Task: estimate the hybrid DFT (HSE06) result for a neutral Al interstitial in Mg3Ag12Al (space group P4/mmm) (32-atom cell) (remark: doubtful).
Answer: DOS within ~0.4 eV of EF 0.279 states/eV per atom